Computed values

KSnAs (#186)
functional: r2SCAN meta-GGA
powder d_eff: 31.0 pm/V
largest second-harmonic generation d coefficient for all-parallel polarisations: 70.4 pm/V
nonlinear optical Miller delta δM: 0.067 pm/V